Computed values

With PBEsol ΔSCF on r2SCAN+rVV10 geometries, we obtain for a surface O atom (bonded to Si, and to Al of the adsorbate; 0.3 Å below the adsorbate-free surface's top heavy atom) beside the adsorbed product of the step O-AlEt2* + NH3 → O-AlEt(NH2)* + C2H6 (earlier: AlEt3 monomer binds at O-H and loses Et as C2H6) on low-cristobalite SiO2 (101) facet terminated by single silanols at 4.9/nm² (coverage 0.61 per nm²) (remark: its lab check passed, but had no case like this; the product may have lower forms) an O 1s core-level binding energy (CLBE, from the surface's pre-adsorption vacuum level, aligned to one measured peak) of 536.68 eV and an oxygen 1s core-electron binding energy shift (ΔCEBE) from the same level in the substrate of -1.26 eV. With r2SCAN ΔSCF on r2SCAN+rVV10 geometries, we obtain for a surface O atom (bonded to 5 Al; 2.1 Å below the adsorbate-free surface's top heavy atom; one of 3 alike) beside reacted SiMeCl3 (split into CH3Cl2Si (on Al and O) and Cl (on Al)) on Al2O3(0001) (α phase, clean surface) (coverage 0.73 per nm²) (remark: its lab check passed, but had no case like this; other products may be lower) an O 1s core-level binding energy (CLBE, from the surface's pre-adsorption vacuum level, aligned to one measured peak) of 535.95 eV, an oxygen 1s core-electron binding energy shift (ΔCEBE) from the same level in the substrate of 0.61 eV, an O 1s XPS shift due to initial-state effects, measured from the substrate's own peak of 0.67 eV and a relaxation contribution to the O 1s chemical shift with respect to the substrate peak of -0.06 eV. Calculations on a surface O atom (bonded to H and Hf, and to C of the adsorbate; donating an H bond to O; 0.4 Å below the adsorbate-free surface's top heavy atom) beside intact adsorbed MeCHO on amorphous HfO2 surface at a coverage of 6.7 OH per nm² (coverage 0.84 per nm²) with HSE06 ΔSCF on r2SCAN+rVV10 geometries (remark: its lab check passed, but had no case like this; one small patch, and a learned potential made the glass; a bond of the surface opens) yield an O 1s core-level binding energy (CLBE, from the surface's pre-adsorption vacuum level, aligned to one measured peak) of 537.53 eV and an oxygen 1s core-electron binding energy shift (ΔCEBE) from the same level in the substrate of 3.18 eV.